First-principles data

## gas-phase dissociative ionization e⁻ + Ga(acac)2 → Ga(acac)⁺ + acac + 2 e⁻, acac: acetylacetonato
PBE0-D3(BJ)//ωB97X-D3(BJ) results
remark: not checked against measurements
0 K thermochemical limit for the reaction: 9.81 eV